DFT results

With HSE06-D3(BJ)//r2SCAN+rVV10, we obtain for the etch step (*Si)SiCl3 + Cl2(g) → *SiCl + SiCl4(g) (Cl2 breaking the last Si-Si back bond) on Si(111):H with one H per top Si (simulation cell with a 1.15 nm² cross-section parallel to the surface) (remark: not checked against measurements) an adsorption energy of the unreacted molecule (negative = exothermic) of -0.29 eV, an energy change of reaction, separated reactants to products after desorption of -2.99 eV, an energy change from the separated reactants to the products as adsorbed, desorption not included of -3.24 eV and a desorption energy of the product molecule of 0.26 eV.

With HSE, we obtain for the carbon-hydrogen pair (C(Ge)–H(i)) in germanium (most stable geometry for each charge state) an algebraically smallest eigenvalue of P_ij, the elastic dipole tensor, in the 0 charge state (positive if the crystal expands) of -10.0 eV, an intermediate principal elastic dipole component, charge 0 (sign convention: positive = expansive) of -10.0 eV and an elastic dipole tensor, max. principal value (q = 0, > 0 for expansion) of 5.6 eV.

With r2SCAN on r2SCAN+rVV10 geometries, we obtain for a surface O atom (bonded to 2 Si; 2.8 Å below the adsorbate-free surface's top heavy atom) beside reacted RuO4 (turned into CH3O4Ru (with CH3 from the slab, on Si)) on amorphous SiO2 with 4.1 Si-CH3 groups/nm² (adsorbed at a surface density of 0.69 × 10¹⁴ per cm²) (remark: one small patch, and a learned potential made the glass; other products may be lower) a ground-state q_Bader(O) of -1.63 e and a Bader charge on O in the core-hole state, including the charge of the hole of -0.90 e.

With HSE, we obtain for a vacancy of O next to a vacancy of Si in HfSiO4 (space group I41/amd) (charge -3, spin 1/2, about Cs symmetry, nucleus: O with 1 Si at 1.60 Å and 2 Hf at 2.11 to 2.25 Å, 5.74 Å from the atom with the most spin) a N_p↑ − N_p↓ in the atom's PAW sphere of 0.004 electrons.

Calculations on N at the coincidence interface of Ir(111) with N-terminated wurtzite AlN(000-1) (Γ = 1/0.77 atoms/nm², 4:3 interface supercell, twisted by 30°, AlN lattice strained 1% and 1%) with r²SCAN (remark: this method missed its lab check; an idealized interface, with no sites tried inside the AlN) yield a Rice-Wang embrittlement energy per solute atom, signed negative for embrittlers and positive for cohesion enhancers, solute ending up on the Ir fracture surface of -2.73 eV and a solute-induced change in work of separation, with the solute on the Ir side after fracture of -0.57 J/m2.

With r²SCAN, we obtain for antipolar orthorhombic (Pbca) Hf0.5Zr0.5O2 doped with 6.25 cat.% Cr, charge-compensated by oxygen vacancies on 1.56% of the O sites (stress-free, Hf15Zr15Cr2O63 SQS supercell, one configuration) (remark: not checked against measurements) a shortest cell edge in the pseudocubic setting of 5.024 Å, a length of the middle pseudocubic axis of 5.067 Å and a long-axis lattice parameter of the pseudocubic cell of 5.223 Å.

With r2SCAN+rVV10, we obtain for a silicon dangling bond backed by two Si and one Ge near the interface of HfO2/SiO2 on Si0.75Ge0.25(001) biaxially strained to Si (0.4 Å into the Si0.75Ge0.25 from interface 1, the upper (001) face of Si0.75Ge0.25 against SiO2, total charge 0, reaction: Si• + H2O → Si-OH + H) (remark: one path at one site in one model; the released atom ends up bonded, not free; an end point may not be fully relaxed; the start differs between HSE06 and r2SCAN; not checked against measurements) an energy change from the isolated neutral dangling bond and gaseous H2O to the initial state of -0.39 eV.

Calculations on the second intermediate in the aqueous cleavage of the Si-Si bond of Si(SiH3)F2-SiH3 (a cluster model of silicon) by F⁻ with NH4⁺ (3 further explicit waters, etchant at 1 mol/L, its parts already together, associative path; at this point: with the bond broken and a new group on the center) with ωB97M-V/SMD//B3LYP-D4 yield a partial charge on the central Si from IAO population analysis of 1.66 e, an IAO partial charge of the leaving silicon atom of -0.25 e and a Si-O WBO (newly formed bond) of 0.57.

Calculations on S substituting for Si at the coincidence interface of tetragonal MoSi2(110) with N-terminated TiN(111) (one solute atom per 0.71 nm², matched at 4:9 surface cells, rotated by 0.1°, TiN strained by 0.9% and 0.6%) with GGA-PBEsol (remark: not checked against measurements; an idealized interface, with no sites tried inside the TiN) yield an impurity segregation energy at the most favourable site with respect to a substitutional lattice site in bulk MoSi2 (negative = exothermic) of -1.53 eV.

Calculations on the lanthanum-hydrogen pair (La(Hf)–H(i)) in monoclinic hafnium oxide (charge -1, spin 1/2, about C1 symmetry, nucleus: Hf with 7 O at 2.07 to 2.27 Å, 3.15 Å from the atom with the most spin) with r2SCAN on HSE06 geometries (remark: hardly checked against measurements for such a metal; this charge is never the stable one; the orbital term is left out, and may be large; the isotropic part lacks core polarization) yield a ¹⁷⁷Hf isotropic hyperfine parameter a_iso of -26.3 MHz and an axial part (A∥ − A_iso)/2 of the ¹⁷⁷Hf hyperfine tensor of 5.76 MHz.

With r2SCAN+rVV10, we obtain for the reaction Si-O + HCl → Si-Cl + H-O of one molecule with one Si-O bond in low-k organosilicate glass (SiCOH) with a 2:3 CH3:Si ratio (Si27C18O45H54 supercell) (at the saddle point, single site chosen for low TS energy (bond length 1.63 Å, attacked Si bound to 3 O and 1 C, leaving O bound to 2 Si at 140° to the reacting bond)) (remark: the glass is a bond-switching model) a Si(attacked)–O(leaving) distance of 1.97 Å, an interatomic distance from the attacked Si center to the Cl of the reacting molecule of 2.26 Å, a separation of the migrating hydrogen from the molecule-derived chlorine of 2.16 Å and a distance between the leaving O and the transferred H of 0.98 Å.

With LDA, we obtain for wurtzite GaN with 16.7% Sc on the cation sublattice ((0001) thin film under +3% biaxial strain, one quasirandom Ga40Sc8N48 supercell) (remark: not checked against measurements) a longitudinal bulk acoustic wave velocity along the c axis, open circuit of 7.12 km/s.

Calculations on wurtzite AlN with 41.7% In on the cation sublattice (zero pressure, one Al28In20N48 SQS, single-domain state) with HSE (remark: not checked against measurements) yield an elastic stiffness coefficient c11 (Voigt notation) of 314 GPa, an elastic stiffness coefficient c12 (Voigt notation) of 126 GPa, an elastic stiffness coefficient c13 (Voigt notation) of 103 GPa, an elastic stiffness coefficient c33 (Voigt notation) of 322 GPa and an elastic stiffness coefficient c44 (Voigt notation) of 85 GPa.

Calculations on the dissociation of adsorbed AlH2F into adsorbed AlH2 and F on W(110) with RPBE//rev-vdW-DF2 yield an E_TS − E_IS, with the adsorbed reactant as initial state of 1.29 eV and an E_TS relative to the gas-phase reactant of -1.58 eV.

Calculations on iridium in an interstitial position in α-alumina (spin state with total moment 0 μB for defect charge -1 and 1 μB for defect charge -2) with r²SCAN (remark: the same atoms are lower as another defect; one vibration describes it poorly; from an extrapolated curve; such barriers missed their lab check, and real ones can be far lower) yield a nonradiative electron capture barrier in the Marcus approximation, charge state -1 before capture of 0.26 eV and a ΔE_b for h⁺ capture (Marcus), initial charge state -2 of 1.40 eV.

With collision-limit rate theory on CCSD(T)//ωB97X-D3(BJ), we obtain for the gas-phase ligand exchange ScBr3 + SiH3N(CH3)2 → Sc(N(CH3)2)Br2 + SiH3Br (remark: not checked against measurements; no saddle was found, and the real rate may be far lower; the pair may be trapped as a complex) an upper limit to log₁₀ k at 100 °C (high-pressure limit, k in cm³ molecule⁻¹ s⁻¹) of -15.6, an upper limit to log₁₀ k at 200 °C (high-pressure limit, k in cm³ molecule⁻¹ s⁻¹) of -14.3, an upper limit to log₁₀ k at 300 °C (high-pressure limit, k in cm³ molecule⁻¹ s⁻¹) of -13.5 and an upper limit to log₁₀ k at 400 °C (high-pressure limit, k in cm³ molecule⁻¹ s⁻¹) of -12.9.

Calculations on an O vacancy with added 2 H near the interface of amorphous HfO2 on amorphous InGaZn4O7 (5.4 Å into the amorphous HfO2 from interface 1) with HISS (remark: one site in one model; shallow levels aren't counted; the passivant doesn't stay bonded at the defect; the defect moves or rebonds away from this site) yield a stable charge state across the a-InGaZn4O7 band gap of 4 e.

With HSE, we obtain for one added water molecule (whole or as two hydroxyls) in amorphous In-Ga oxide (In:Ga = 2:1) (at a site beside a void where it rests at charge 0 as two hydroxyls, with O bonded to Ga at 1.91 Å, In at 2.25 Å, and O bonded to In at 2.09 Å, In at 2.13 Å, Fermi level at the conduction band minimum, against water vapour) (remark: a learned potential made the glass; not checked against measurements, and a related check on crystals missed; without dispersion; one site in one model) a formation energy of the defect in the 0 charge state of -0.96 eV.

Calculations on substitutional lanthanum on the scandium site in scandium trialuminide (space group Pm-3m) (Δμ_i ≤ 0 and vacancy E_f ≥ 0 as the only bounds on the rich limits, no limits from other compounds) with RPBE on r2SCAN geometries (remark: not checked against measurements) yield an E_sol(La), Al-rich, μ_La = E_bulk(La) of -0.68 eV and an E_sol(La), Sc-rich, μ_La = E_bulk(La) of 1.07 eV.

With TASK on r2SCAN geometries, we obtain for R3m InGaZnO4 with 25% of the Zn atoms replaced by Ta (3.1×10²¹ cm⁻³) (ordered uncharged dopants of point symmetry m, crystal with separate gallium and zinc layers, r2SCAN-optimized lattice of the undoped material, spin-orbit effects ignored) (remark: not checked against measurements; another form is close in energy, and other methods may prefer it; one dopant per cell can't show mixed charge states; dopant states pin the Fermi level, so the carrier count is an estimate) a free-electron count per dopant of 1.58.

Calculations on the first transition state in the aqueous cleavage of the Sc-O bond of Sc(OH)F(H2O)-OSc(OH)2(H2O) (a cluster model of Sc2O3) by HCl (3 further explicit waters, etchant at 1 mol/L, its parts already together, a path on which the metal first binds the new group; at this point: Sc-Cl forms) with ωB97M-V/SMD//B3LYP-D4 (remark: the vibrations don't confirm a saddle) yield a Wiberg bond order (WBO) of the scandium–oxygen bond to the leaving group of 0.48, a partial charge on the central Sc from IAO population analysis of 1.43 e, an IAO partial charge of the leaving oxygen atom of -0.82 e and a WBI of the forming Sc–Cl bond of 0.11.

With r²SCAN, we obtain for an extra Al atom in borosilicate glass with four B to 15 Si (defect charge 0, energetically preferred site of each cell, arithmetic mean over cells) (remark: the glass is a bond-switching model) a Q_B(Al) of 2.21 e and a total magnetic moment of 1 μ_B.

With vdW-DF2, we obtain for AlMe2Cl adsorbed on Mo(110), with half a layer of O in threefold hollows (2×1) (non-dissociative adsorption, θ = 0.89 nm⁻²) (remark: not checked against measurements; counts from the monomer, though the vapour can be largely dimers; at best metastable, as a reacted form is lower in r2SCAN+rVV10) an adsorbate binding energy E_b (more negative = stronger binding) of -1.55 eV.

With transition-state theory on rev-vdW-DF2//r2SCAN+rVV10, we obtain for the reaction [C4H10O3P]H* + Hf(NMe2)4 → [C4H10O3P]Hf(NMe2)3* + HNMe2 (Hf(NMe2)4 = tetrakis(dimethylamido)hafnium) at a full inhibitor layer of butylphosphonic acid (bound by BuPO3H2 → PC4H10O3* + ½ H2; 5.7 per nm²), less one molecule per cell, on bare Ru(0001) slab (at a gas pressure of 10 Pa, in a 1.57 nm² simulation cell) (remark: not checked against measurements; a chelated product may be lower; a product has no bond to the surface, and might desorb; the reference layer relaxed to a lower form; the separated products may be too high; with estimated vibrations) an Arrhenius activation energy for desorption of the gaseous product at 250 °C of 0.80 eV and a base-10 logarithm of the product desorption rate constant in s⁻¹ at 250 °C of 10.4.